First-principles data

Compound, Space group, Method, Result
Ba1 Cd2 O3, "Pmmn, #59", "HSE06 with spin-orbit coupling where it matters, at 300 K", HSE06 electron DOS mass 0.29 m_e
thortveitite-type Ca₂As₂O₇(110), -, r²SCAN, IP 6.97 eV
In2 Ir1 Li1, "Fm3̄m, #225", r²SCAN, heat of formation -0.40 eV/atom
Li4 O8 Zr3, "P2/c, #13", r²SCAN, atomic volume 10.8 Å^3/atom